Calculated properties

formula  symmetry  functional  remark  energy relative to the composition-weighted average of ZrTiGe2Si2 and ZrHfGe2Si2 in their C2 forms [meV per atom]
Zr2HfTiGe4Si4  C2  vdW-DF-C09  doubtful: it includes the strain energy of another functional's geometry  0.643